First-principles data

monoclinic hafnium dioxide (#14), B_i defect, net spin 0 μB at charge -1 and 1 μB at charge -2 by r²SCAN (remark: one charge is never the lowest (negative U); the host also self-traps holes; such values missed their lab check) -> PL FWHM (0 K, hole capture, initial charge -2) 0.54 eV